Calculated properties

formula	case	functional	remark	core-level C 1s binding energy (from the vacuum level of the adsorbate-free surface, calibrated to one measured line) [eV]
bare amorphous Al2O3	C atom (bonded to 3 H and Al, and to Al of the surface) of intact adsorbed AlMe3, coverage 0.90 per nm²	r²SCAN ΔSCF on r²SCAN+rVV10 geometries	its lab check passed, but had no case like this; one small patch, and a learned potential made the glass; at best metastable, as a reacted form is lower	289.93